Calculated properties

Mn₃O₈Si in P2/m by r²SCAN+U => E_f -2.10 eV per atom
AgCu₂O₄Sb in Amm2 by r²SCAN+rVV10 => E_f -0.87 eV per atom
Ag₂Sn₂Te₃ in P2₁/c by HSE06 with spin-orbit coupling => HSE06 energy gap without minus with spin-orbit interaction 0.00 eV, non-SOC HSE06 bandgap 0.00 eV
ordered Bi₂Te₀.₅S₂.₅ in P2₁/m by PET-MAD, harmonic, on a structure that the potential relaxed and DFT didn't => frequency of the softest zone-centre optic mode with a machine-learning interatomic potential (negative when imaginary) -3 cm⁻¹, ω_max(Γ) (MLIP, no LO-TO splitting) 295 cm⁻¹, lowest vibrational wavenumber among modes that double the unit cell (machine-learned force field, negative when imaginary) -2 cm⁻¹, MLIP maximum phonon frequency 295 cm⁻¹
SrY3HfN5 in P21/m by r2SCAN => ρ_calc 6.87 g/cm^3, cohesive energy 6.25 eV per atom
AlS₃SeV in P1 by r²SCAN+rVV10 => V/N 20.0 A^3/atom
ordered Cs₀.₅Rb₀.₅Sc₃In₃NO₂F₂₀ in Pm by r2SCAN => ρ_calc 4.07 g/cm^3, energy relative to competing phases 8 meV per atom, cohesive energy 4.70 eV per atom
Cd2Ru2O7 in Fd-3m by r2SCAN => B_0 181 GPa
Fe₄O₉PbTe in Pmc2₁ by r2SCAN => E_f -1.50 eV per atom
Ba₂Ga₃O₁₈Pa₃Sr₃Ti in P3 by r2SCAN => magnetic moment per atom 0.00 Bohr magnetons per atom
In2SiO5 in P-1 by r2SCAN => E_f -2.27 eV per atom
Mg3Sc2Si3O12 in Ia-3d by DD-r²SCANH => computed band gap 8.23 eV
Cu3AlO6 in C2/m by r2SCAN => V/N 9.7 A^3/atom
Tl2Fe2Cl7 in Imma by r²SCAN+U+rVV10 => E_f -1.12 eV per atom
Sr4CoN3 in C2/m by r2SCAN => E_f -0.65 eV per atom
Ca₃Cr₂O₇ in Cmc2₁ by r²SCAN+U => computed band gap 0.77 eV